Formula, Symmetry, System, Method, Formation energy E_f [eV]
Au3Nb13, Pmmm, "neutral V_{Nb} (site 4 of 6), 32-atom cell, Nb-rich", GGA-PBEsol, 2.9